First-principles data

ωB97X-D3(BJ) predicts that the transition state of the gas-phase abstraction Co(tmeda)Cl2 + CH3 → Co(tmeda)Cl + CH3Cl (triplet path; tmeda: tetramethylethylenediamine) has a length of the Co-Cl bond being cleaved of 2.38 Å, a Mayer bond order (MBO) of the Co–Cl bond being broken of 0.47, a C-Cl distance (forming bond) of 2.01 Å and a BO_Mayer(C–Cl) of the forming bond of 0.60.
PBE0-D3(BJ) predicts that gaseous CoCl2(C2H4) has a Co-Cl bond distance, center to ligand of 2.133 Å, a Co-C bond distance, center to ligand of 2.244 Å, an IAO atomic charge at the Co centre of 1.21 e and a Bader charge of the central Co atom of 1.14 e.